DFT results

Formula & Symmetry & Functional & Result \\
\hline
Be₃S₃TeZn & R3m & PBEsol & elastic constant C13 38.14 GPa; elastic constant C33 157.2 GPa; elastic constant C44 41.68 GPa; Poisson's ratio (Hill average) 0.251; longitudinal speed of sound in a polycrystal 6.130 km/s; transverse speed of sound in a polycrystal 3.534 km/s \\
LiPZn & P6₃mc & PBEsol & elastic constant C13 24.54 GPa; elastic constant C33 135.9 GPa; elastic constant C44 47.42 GPa; Poisson's ratio (Hill average) 0.227; longitudinal speed of sound in a polycrystal 5.894 km/s; transverse speed of sound in a polycrystal 3.502 km/s \\
BeSeTe₂Zn₂ & P3m1 & PBEsol & elastic constant C13 33.04 GPa; elastic constant C33 116.3 GPa; elastic constant C44 25.45 GPa; Poisson's ratio (Hill average) 0.284; longitudinal speed of sound in a polycrystal 4.234 km/s; transverse speed of sound in a polycrystal 2.326 km/s \\
Al₄As₂GaSb₃ & I4̄m2 & r2SCAN & elastic constant C13 45.00 GPa; elastic constant C33 95.15 GPa; elastic constant C44 45.52 GPa; Poisson's ratio (Hill average) 0.254; Vickers hardness (empirical estimate) 5.498 GPa; longitudinal speed of sound in a polycrystal 5.069 km/s \\
Sr2CaSe3 & P-3m1 & PBEsol & elastic constant C13 32.08 GPa; elastic constant C33 78.39 GPa; elastic constant C44 38.88 GPa; Poisson's ratio (Hill average) 0.235; longitudinal speed of sound in a polycrystal 4.466 km/s; transverse speed of sound in a polycrystal 2.630 km/s \\
Al₂FeIr₂PtTi₂ & P4̄m2 & PBEsol & elastic constant C13 170.6 GPa; elastic constant C33 343.6 GPa; elastic constant C44 122.1 GPa; largest spin moment on one atom 0.188 μB; Poisson's ratio (Hill average) 0.285; longitudinal speed of sound in a polycrystal 5.689 km/s \\
CdCsI₆Sc & P312 & HSE06 & elastic constant C13 6.77 GPa; elastic constant C33 10.28 GPa; elastic constant C44 3.50 GPa; Poisson's ratio (Hill average) 0.326; longitudinal speed of sound in a polycrystal 1.970 km/s; transverse speed of sound in a polycrystal 1.000 km/s \\
Fe4Ag5 & I4/mmm & PBEsol & elastic constant C13 119.9 GPa; elastic constant C33 163.1 GPa; elastic constant C44 70.23 GPa; largest spin moment on one atom 2.579 μB; Poisson's ratio (Hill average) 0.348; longitudinal speed of sound in a polycrystal 4.441 km/s \\
GePtTi & P6̄m2 & PBEsol & elastic constant C13 104.0 GPa; elastic constant C33 254.4 GPa; elastic constant C44 71.63 GPa; Drude plasma energy (mean over directions) 2.755 eV; Drude plasma energy (in the basal plane) 2.465 eV; Drude plasma energy (along c) 3.258 eV \\
BaSrSe2O8 & R-3 & HSE06 & elastic constant C13 30.01 GPa; elastic constant C33 45.02 GPa; elastic constant C44 28.34 GPa; Poisson's ratio (Hill average) 0.308; longitudinal speed of sound in a polycrystal 3.809 km/s; transverse speed of sound in a polycrystal 2.008 km/s \\
NaSbTe₂ & R3m & PBEsol & elastic constant C13 18.66 GPa; elastic constant C33 52.67 GPa; elastic constant C44 10.37 GPa; Poisson's ratio (Hill average) 0.305; longitudinal speed of sound in a polycrystal 3.082 km/s; transverse speed of sound in a polycrystal 1.634 km/s \\
KTlO & R-3m & LDA & elastic constant C13 21.90 GPa; elastic constant C33 25.20 GPa; elastic constant C44 15.04 GPa; Poisson's ratio (Hill average) 0.363 \\